Computed values

According to LAK on r2SCAN geometries, an O atom (bonded to 1 Ga and 3 Zn; 2.66 Å from the defect) at interstitial H (charge +1; as a hydroxyl; nearest metals Ga at 2.3 Å, Zn at 2.4 Å, Zn at 2.5 Å, Zn at 2.5 Å and Ga at 2.9 Å) in low-density a-InGaZnO4 (ρ = 5.53 g/cm³) (remark: such values missed their lab check; a learned potential made the glass) has a quadrupole coupling C_Q of ¹⁷O of 3.17 MHz. At the HSE06 (relaxed in HSE06) level, oxygen interstitial defect in a-Ga-Zn-O, Ga/Zn = 1/1 (at a site where it rests at charge 0 as a peroxide ion, with O bonded to Zn at 1.96 Å, Zn at 2.07 Å, and O bonded to Zn at 2.03 Å, Zn at 2.16 Å, Zn at 2.19 Å, Zn at 2.42 Å) (remark: a learned potential made the glass; not checked against measurements, and a related check on crystals missed; one site in one model; may include the glass's own relaxation; a lower form of another sort isn't counted) shows a transition level below conduction band (0/-1) of 1.20 eV, a transition level below conduction band (-1/-2) of 2.00 eV, a transition level above valence band (0/-1) of 1.60 eV and a transition level above valence band (-1/-2) of 0.79 eV. According to G0W0@ωB97X-D3(BJ)//ωB97X-D3(BJ), gaseous GaH3(C2H4) (name: (ethylene)trihydridogallium) has a binding energy of occupied level 1 (counted from the highest, with levels of like energy grouped) of 10.7 eV. According to HSE06 on r2SCAN geometries, the recoil ejection of HfBr from the surface of initially clean m-HfO2(-111) carrying 0.8 added HBr per nm² (kick along the outward normal to the group HfBr as a whole with ligands that it shared with its neighbours, which has 6 Hf-O and 2 Br-Hf bonds to the surface and whose Hf lies 2.03 Å below the highest atom, 1.31 nm² cell at 0 K) (remark: not checked against measurements) has a frozen-atom removal energy (to take neutral HfBr far away with every atom frozen) of 23.85 eV.